DFT results

We ran HSE06 ΔSCF on r2SCAN+rVV10 geometries on a C atom (in a molecule with no bond to the surface; bonded to H and 2 C; one of 5 alike) of intact adsorbed SiPh(OMe)3 on α-cristobalite SiO2(101) with 4.9 single silanols per nm² (coverage 0.61 per nm²) (remark: not checked against measurements) and found that its core-level C 1s binding-energy shift (relative to C bonded to H and 2 C in gaseous SiPh(OMe)3, 1.39 and 1.39 Å from its heavy neighbours) is 0.78 eV.